First-principles data

According to ωB97M-V//ωB97X-D3(BJ), the gas-phase dissociative electron attachment e⁻ + FeH(CO)3 → FeH(CO)2⁻ + CO (remark: not checked against measurements; the double hybrid and the other functionals disagree; spin-contaminated) has a 0 K thermochemical threshold energy of -0.18 eV.

According to PBE0-D3(BJ)//ωB97X-D3(BJ), the gas-phase ion-pair formation e⁻ + Ga(NH2)2 → Ga(NH2)⁺ + NH2⁻ + e⁻ (remark: not checked against measurements) has a 0 K thermochemical threshold energy of 9.54 eV.

At the r2SCAN-D4//ωB97X-D3(BJ) level, the gas-phase ion-pair formation e⁻ + Si(nPr)F3 → Si(nPr)F2⁺ + F⁻ + e⁻ (remark: not checked against measurements) shows a 0 K thermochemical threshold energy of 10.82 eV.

According to r2SCAN-D4//ωB97X-D3(BJ), the gas-phase DEA channel Mo(CO)2(PH3) + e⁻ → Mo(CO)2⁻ + PH3 (remark: not checked against measurements) has a 0 K thermochemical threshold energy of 0.54 eV.

According to CCSD(T)//ωB97X-D3(BJ), the gas-phase ion-pair formation e⁻ + PdMe2 → PdMe⁺ + CH3⁻ + e⁻ (remark: not checked against measurements) has a 0 K thermochemical threshold energy of 10.08 eV.

At the ωB97M-V//ωB97X-D3(BJ) level, the gas-phase ion-pair formation e⁻ + Ir(MeCp)(CO) → Ir(MeCp)⁻ + CO⁺ + e⁻ (remark: not checked against measurements; a ground state's spin is unsure) shows a 0 K thermochemical threshold energy of 15.96 eV.

According to B2GP-PLYP-D3(BJ)//ωB97X-D3(BJ), the gas-phase dissociative electron attachment e⁻ + GeF2(OH) → GeF2 + OH⁻ (remark: not checked against measurements) has a 0 K thermochemical threshold energy of 0.19 eV.

At the B2GP-PLYP-D3(BJ)//ωB97X-D3(BJ) level, the MnBr(CO)$_{3}$⁻ + CO⁺ ion-pair channel of gas-phase MnBr(CO)$_{4}$ under electron impact (remark: not checked against measurements; the double hybrid and the other functionals disagree; spin-contaminated) shows a 0 K thermochemical threshold energy of 13.85 eV.

According to r2SCAN-D4//ωB97X-D3(BJ), electron-impact ion-pair formation from gas-phase PS$_{2}$ giving PS⁺ and S⁻ (remark: not checked against measurements) has a 0 K thermochemical threshold energy of 9.50 eV.

According to PBE0-D3(BJ)//ωB97X-D3(BJ), neutral loss of CO on electron ionization of gaseous IrBr(CO)$_{3}$ (products: IrBr(CO)$_{2}$⁺ + CO + 2 e⁻) (remark: not checked against measurements) has a 0 K thermochemical threshold energy of 10.86 eV.

According to r2SCAN-D4//ωB97X-D3(BJ), the gas-phase dissociative electron attachment e⁻ + MoCp(OMe)2 → MoCp(OMe)⁻ + OCH3 (remark: not checked against measurements) has a 0 K thermochemical threshold energy of 2.83 eV.

According to ωB97M-V//ωB97X-D3(BJ), the gas-phase dissociative electron attachment e⁻ + P(OMe)2 → P(OMe)⁻ + OCH3 (remark: not checked against measurements) has a 0 K thermochemical threshold energy of 2.92 eV.

At the r2SCAN-D4//ωB97X-D3(BJ) level, the gas-phase dissociative ionization e⁻ + ReO3 → ReO2⁺ + O + 2 e⁻ (remark: not checked against measurements; a ground state's spin is unsure) shows a 0 K thermochemical threshold energy of 15.99 eV.

According to ωB97M-V//ωB97X-D3(BJ), the Fe(CO)$_{2}$(NH$_{3}$)⁻ + CO⁺ ion-pair channel of gas-phase Fe(CO)$_{3}$(NH$_{3}$) under electron impact (remark: not checked against measurements; a ground state's spin is unsure; spin-contaminated) has a 0 K thermochemical threshold energy of 15.38 eV.

At the CCSD(T)//ωB97X-D3(BJ) level, the gas-phase dissociative ionization e⁻ + Si(iPr)F3 → Si(iPr)F2⁺ + F + 2 e⁻ (remark: not checked against measurements) shows a 0 K thermochemical threshold energy of 14.48 eV.

According to PBE0-D3(BJ)//ωB97X-D3(BJ), the gas-phase dissociative electron attachment e⁻ + SbEt → Sb + C2H5⁻ (remark: not checked against measurements) has a 0 K thermochemical threshold energy of 2.32 eV.

According to CCSD(T)//ωB97X-D3(BJ), the dissociative attachment process e + TeO$_{2}$Br$_{2}$ → Br + TeO$_{2}$Br⁻ in the gas phase (remark: not checked against measurements) has a 0 K thermochemical threshold energy of -2.70 eV.

According to ωB97M-V//ωB97X-D3(BJ), the gas-phase dissociative ionization e⁻ + Y(SiH3)Cl2 → YCl2 + SiH3⁺ + 2 e⁻ (remark: not checked against measurements) has a 0 K thermochemical threshold energy of 10.49 eV.

According to B2GP-PLYP-D3(BJ)//ωB97X-D3(BJ), the gas-phase dissociative ionization e⁻ + GaMe(AsH3) → Ga(AsH3) + CH3⁺ + 2 e⁻ (remark: not checked against measurements) has a 0 K thermochemical threshold energy of 12.34 eV.

According to CCSD(T)//ωB97X-D3(BJ), the gas-phase dissociative electron attachment e⁻ + OsOF3 → OsF3⁻ + O (remark: not checked against measurements; a large triples correction) has a 0 K thermochemical threshold energy of 2.69 eV.

At the r2SCAN-D4//ωB97X-D3(BJ) level, the gas-phase ion-pair formation e⁻ + Sb(SH)2 → Sb(SH)⁺ + SH⁻ + e⁻ (remark: not checked against measurements) shows a 0 K thermochemical threshold energy of 8.17 eV.

At the ωB97M-V//ωB97X-D3(BJ) level, the gas-phase dissociative ionization e⁻ + Hacac → acac + H⁺ + 2 e⁻ (parent molecule: acetylacetone (enol), acac: the neutral radical of the acetylacetonato ligand) shows a 0 K thermochemical threshold energy of 17.49 eV.

According to PBE0-D3(BJ)//ωB97X-D3(BJ), the dissociative attachment process e + SiH$_{3}$(NSi$_{2}$H$_{6}$) → H + SiH$_{2}$(NSi$_{2}$H$_{6}$)⁻ in the gas phase (remark: not checked against measurements) has a 0 K thermochemical threshold energy of 2.03 eV.

According to B2GP-PLYP-D3(BJ)//ωB97X-D3(BJ), the gas-phase dissociative electron attachment e⁻ + Zr(NMe2)2(OH)2 → Zr(NMe2)(OH)2⁻ + NMe2 (remark: not checked against measurements) has a 0 K thermochemical threshold energy of 3.48 eV.